DFT results

[DFT-r2SCAN] InZn2Sc (Ama2, orthorhombic): In quadrupolar coupling constant C_Q (absolute value) = 171 MHz, In NQR frequency ν_NQR (highest line) = 26.6 MHz
[DFT-r2SCAN] hexagonal LiKSO4: Li quadrupolar coupling constant C_Q (absolute value) = 0.051 MHz, Li NQR frequency ν_NQR (highest line) = 0.026 MHz, sulfur electric field gradient (V_zz) = 0.33 ×10²¹ V/m², asymmetry parameter η of the S EFG tensor = 0.00, S quadrupolar coupling constant C_Q (absolute value) = 0.562 MHz, S NQR frequency ν_NQR (highest line) = 0.281 MHz
[DFT-r2SCAN] Y5Ge3S (P6_3/mcm, hexagonal): S quadrupolar coupling constant C_Q (absolute value) = 1.90 MHz, S NQR frequency ν_NQR (highest line) = 0.950 MHz
[r²SCAN+rVV10] InScO2Cl2 (Pmm2, orthorhombic): In quadrupolar coupling constant C_Q (absolute value) = 115 MHz, In NQR frequency ν_NQR (highest line) = 18.6 MHz
[DFT-r2SCAN] MoW4Nb (C2/m, monoclinic): Mo quadrupolar coupling constant C_Q (absolute value) = 1.18 MHz, Mo NQR frequency ν_NQR (highest line) = 0.348 MHz
[DFT-r2SCAN] La4RuPd (C2/c): Pd quadrupolar coupling constant C_Q (absolute value) = 75.6 MHz, Pd NQR frequency ν_NQR (highest line) = 20.4 MHz
[DFT-r2SCAN] Ba8Au2InN (Cmmm): N quadrupolar coupling constant C_Q (absolute value) = 0.229 MHz, N NQR frequency ν_NQR (highest line) = 0.216 MHz
[DFT-r2SCAN] IrMn2Cr (P4/mmm, tetragonal): Mn quadrupolar coupling constant C_Q (absolute value) = 31.5 MHz, Mn NQR frequency ν_NQR (highest line) = 8.97 MHz
[DFT-r2SCAN] GaPdRu2Sc4 (R-3m, rhombohedral): Pd quadrupolar coupling constant C_Q (absolute value) = 5.20 MHz, Pd NQR frequency ν_NQR (highest line) = 1.56 MHz, gallium electric field gradient (V_zz) = -0.31 ×10²¹ V/m², asymmetry parameter η of the Ga EFG tensor = 0.00, Ga quadrupolar coupling constant C_Q (absolute value) = 1.29 MHz, Ga NQR frequency ν_NQR (highest line) = 0.645 MHz
[r²SCAN+rVV10] Cs8H3Br4Cl (R-3m, rhombohedral): Cl quadrupolar coupling constant C_Q (absolute value) = 0.673 MHz, Cl NQR frequency ν_NQR (highest line) = 0.337 MHz
[DFT-r2SCAN] PtNiBaGe2 (I-4m2, tetragonal): Ge quadrupolar coupling constant C_Q (absolute value) = 31.2 MHz, Ge NQR frequency ν_NQR (highest line) = 5.19 MHz
[r²SCAN+rVV10] K2Sb2Se5 (P-1): Sb quadrupolar coupling constant C_Q (absolute value) = 228 MHz, Sb NQR frequency ν_NQR (highest line) = 65.0 MHz
[r²SCAN+rVV10] Cs3IBr2 (P-3m1, trigonal): Br quadrupolar coupling constant C_Q (absolute value) = 3.94 MHz, Br NQR frequency ν_NQR (highest line) = 1.97 MHz
[r²SCAN+rVV10] HAsO2 (Pna21): As quadrupolar coupling constant C_Q (absolute value) = 216 MHz, As NQR frequency ν_NQR (highest line) = 109 MHz
[DFT-r2SCAN] AgMg3Ca2 (P6_3/mmc, hexagonal): Mg quadrupolar coupling constant C_Q (absolute value) = 0.954 MHz, Mg NQR frequency ν_NQR (highest line) = 0.265 MHz
[DFT-r2SCAN] Ca2Pd3GeSi4 (P-4m2): Ge quadrupolar coupling constant C_Q (absolute value) = 40.5 MHz, Ge NQR frequency ν_NQR (highest line) = 6.75 MHz
[r²SCAN+U] FeMnLaSrO6 (Cm, monoclinic): La quadrupolar coupling constant C_Q (absolute value) = 23.9 MHz, La NQR frequency ν_NQR (highest line) = 4.86 MHz, manganese electric field gradient (V_zz) = 0.132 ×10²¹ V/m², asymmetry parameter η of the Mn EFG tensor = 0.46, Mn quadrupolar coupling constant C_Q (absolute value) = 1.06 MHz, Mn NQR frequency ν_NQR (highest line) = 0.305 MHz
[r²SCAN+rVV10] BaK2SbF (P4/mmm, tetragonal): Ba quadrupolar coupling constant C_Q (absolute value) = 39.4 MHz, Ba NQR frequency ν_NQR (highest line) = 19.7 MHz, antimony electric field gradient (V_zz) = 4.02 ×10²¹ V/m², asymmetry parameter η of the Sb EFG tensor = 0.00, Sb quadrupolar coupling constant C_Q (absolute value) = 52.8 MHz, Sb NQR frequency ν_NQR (highest line) = 15.8 MHz
[DFT-r2SCAN] BaLaZnRuO6 (P1): La quadrupolar coupling constant C_Q (absolute value) = 48.1 MHz, La NQR frequency ν_NQR (highest line) = 10.3 MHz, zinc electric field gradient (V_zz) = 0.74 ×10²¹ V/m², asymmetry parameter η of the Zn EFG tensor = 0.40, Zn quadrupolar coupling constant C_Q (absolute value) = 2.20 MHz, Zn NQR frequency ν_NQR (highest line) = 0.640 MHz
[DFT-r2SCAN] Pd3NiTi2HfAs4 (Pm, monoclinic): Ni quadrupolar coupling constant C_Q (absolute value) = 4.11 MHz, Ni NQR frequency ν_NQR (highest line) = 2.06 MHz
[DFT-r2SCAN] In4Ga (P4/nbm): Ga quadrupolar coupling constant C_Q (absolute value) = 3.61 MHz, Ga NQR frequency ν_NQR (highest line) = 1.80 MHz
[DFT-r2SCAN] InNiLa (Pnma, orthorhombic): Ni quadrupolar coupling constant C_Q (absolute value) = 31.5 MHz, Ni NQR frequency ν_NQR (highest line) = 16.0 MHz, indium electric field gradient (V_zz) = -7.62 ×10²¹ V/m², asymmetry parameter η of the In EFG tensor = 0.18, In quadrupolar coupling constant C_Q (absolute value) = 142 MHz, In NQR frequency ν_NQR (highest line) = 23.7 MHz
[DFT-r2SCAN] Hf4SnC2Bi (P-6m2, hexagonal): Bi quadrupolar coupling constant C_Q (absolute value) = 445 MHz, Bi NQR frequency ν_NQR (highest line) = 74.2 MHz
[r²SCAN+rVV10] CsNaTl2I4 (P2/m): Na quadrupolar coupling constant C_Q (absolute value) = 0.319 MHz, Na NQR frequency ν_NQR (highest line) = 0.176 MHz
[DFT-r2SCAN] CrMn2Se4 (P-1, triclinic): Cr quadrupolar coupling constant C_Q (absolute value) = 3.50 MHz, Cr NQR frequency ν_NQR (highest line) = 1.95 MHz
[r²SCAN+U] Sr3Mn2TiO9 (P-3m1): Ti quadrupolar coupling constant C_Q (absolute value) = 0.269 MHz, Ti NQR frequency ν_NQR (highest line) = 0.058 MHz
[DFT-r2SCAN] GaIn7Sr2 (P-4m2, tetragonal): Ga quadrupolar coupling constant C_Q (absolute value) = 24.8 MHz, Ga NQR frequency ν_NQR (highest line) = 12.4 MHz
[r²SCAN+rVV10] VLi2Cs2Te4 (C222, orthorhombic): V quadrupolar coupling constant C_Q (absolute value) = 7.21 MHz, V NQR frequency ν_NQR (highest line) = 1.54 MHz, tellurium electric field gradient (V_zz) = -6.72 ×10²¹ V/m², asymmetry parameter η of the Te EFG tensor = 0.96
[DFT-r2SCAN] Al2Pt3La (Cmcm, orthorhombic): Al quadrupolar coupling constant C_Q (absolute value) = 6.17 MHz, Al NQR frequency ν_NQR (highest line) = 1.73 MHz
[DFT-r2SCAN] BaSi6ON8 (Imm2, orthorhombic): O quadrupolar coupling constant C_Q (absolute value) = 5.05 MHz, O NQR frequency ν_NQR (highest line) = 1.45 MHz
[r²SCAN+rVV10] K5OBrCl2 (Immm, orthorhombic): Br quadrupolar coupling constant C_Q (absolute value) = 20.3 MHz, Br NQR frequency ν_NQR (highest line) = 10.2 MHz, chlorine electric field gradient (V_zz) = -0.82 ×10²¹ V/m², asymmetry parameter η of the Cl EFG tensor = 0.70, Cl quadrupolar coupling constant C_Q (absolute value) = 1.63 MHz, Cl NQR frequency ν_NQR (highest line) = 0.878 MHz
[DFT-r2SCAN] AlPdTh (P-62m, hexagonal): Al quadrupolar coupling constant C_Q (absolute value) = 2.79 MHz, Al NQR frequency ν_NQR (highest line) = 0.764 MHz